Computed values

LDA run on CdCu₄O₅ in I4̄m2, #119 (remark: doubtful: it includes the strain energy of another functional's geometry) finished: formation energy per atom = -0.76 eV per atom
PBEsol run on CdAu2Sn in Fm-3m finished: formation energy per atom = -0.08 eV per atom
MS1 run on Ti2InZn in P4/mmm finished: formation energy per atom = -0.25 eV per atom
PBEsol run on WMoRu₂ in Pmmm, #47 finished: formation energy per atom = 0.06 eV per atom
PET-OMat-S (machine-learned potential) run on W₂B₃ in Imm2, #44 finished: formation energy per atom = -0.28 eV per atom
r²SCAN run on AlScIn₂N₄ in P2/m, #10 finished: formation energy per atom = -0.77 eV per atom
HSE06 run on MgZn₃Y₂Si₄ in Fmmm, #69 finished: formation energy per atom = -0.37 eV per atom
PBEsol run on Au₂CaSiS₄ in Pmn2₁, #31 finished: formation energy per atom = -0.73 eV per atom
PBEsol run on Mg₃Zn₃Se₅Te in P3m1, #156 finished: formation energy per atom = -0.88 eV per atom
LDA run on Mg₂Cd₂ZnTe₅ in R3m, #160 (remark: doubtful: it includes the strain energy of another functional's geometry) finished: formation energy per atom = -0.54 eV per atom
SCAN+rVV10 run on B82-Zr₂Al in P6₃/mmc, #194 finished: formation energy per atom = -0.39 eV per atom
r²SCAN run on Mg₂BeHgZn₂Te₃S₃ in P1, #1 finished: formation energy per atom = -0.83 eV per atom